Computed values

| Compound | Space group | Theory | Remark | Result | observed |
|---|---|---|---|---|---|
| Li2B3C3 | P63/mcm | PBEsol | - | D_calc 2.03 g/cm³; DOS at E_F 0.21 per eV per atom | - |
| Hf₂V₂Si₃ (210) | P2₁/c | r2SCAN | - | electron work function 4.45 eV | - |
| PdO | Fm-3m | r2SCAN | - | D_calc 8.87 g/cm³; E_hull (compound itself excluded from the hull) 420 meV atom⁻¹; cohesion energy 3.64 eV atom⁻¹ | PdO (P42/mmc): density 8.3 g/cm³, cohesive energy 741 kJ/mol (heats of formation) |
| CuAsTe | P2₁3 | r2SCAN | - | net spin moment 0.00 μ_B/atom | - |
| Bi4Si3Se12 | I-43d | HSE06 | - | calculated smallest direct band-gap energy E_g,dir 1.95 eV | - |
| FeAl10Mo9O30 | P1 | r²SCAN+U | - | elastic shear modulus 63 GPa; elastic modulus 163 GPa | - |
| NdAgCl4 | C2/c | r²SCAN+rVV10 | 4f moments left out | net spin moment 0.00 μ_B/atom | - |
| Ta₃W₄C₃ | P4/nmm | r2SCAN | - | elastic shear modulus 188 GPa; elastic modulus 473 GPa | - |
| Hf₂NbC₃ | P-3m1 | r2SCAN | - | D_calc 11.17 g/cm³; E_hull (compound itself excluded from the hull) 0 meV atom⁻¹; cohesion energy 7.95 eV atom⁻¹; DOS at E_F 0.25 per eV per atom | - |
| Zn₄BeO₅ | Cmc2₁ | HSE06 | - | calculated band gap E_g 3.26 eV | - |
| Sc2InS | R-3m | r2SCAN | - | atomic volume 20.9 A^3/atom | - |
| PtAu2 | P-3m1 | r²SCAN+rVV10 | - | elastic shear modulus 41 GPa; elastic modulus 115 GPa | - |